DFT (r2SCAN) run on NiPt4Zn5 (P4/mmm) finished: shear modulus of elasticity = 70.6 GPa, elastic modulus = 189 GPa, Poisson's ratio (μ) = 0.34, mass density = 14.2 g cm⁻³, K = 191 GPa, universal anisotropy index (5G_V/GR + KV/KR − 6) = 0.95
DFT (r2SCAN) run on Tl₂Ba₂O₅ (No. 62) finished: shear modulus of elasticity = 29.5 GPa, elastic modulus = 78.7 GPa, Poisson's ratio (μ) = 0.33, mass density = 7.67 g cm⁻³, K = 78.7 GPa, universal anisotropy index (5G_V/GR + KV/KR − 6) = 0.06
DFT (r2SCAN) run on HfTa₂NbC₄ (No. 10) finished: shear modulus of elasticity = 221 GPa, elastic modulus = 536 GPa, Poisson's ratio (μ) = 0.21, mass density = 12.4 g cm⁻³, K = 309 GPa, universal anisotropy index (5G_V/GR + KV/KR − 6) = 0.16
r2SCAN+U run on KFeBP₂O₈(OH) (No. 14) finished: shear modulus of elasticity = 27.0 GPa, elastic modulus = 66.4 GPa, Poisson's ratio (μ) = 0.23, mass density = 2.86 g cm⁻³, K = 31.5 GPa, universal anisotropy index (5G_V/GR + KV/KR − 6) = 3.3; vs measured: KFeBP2O8(OH) (triclinic, P-1): density 3.031 g/cm³ (single crystal, calculated from X-ray cell)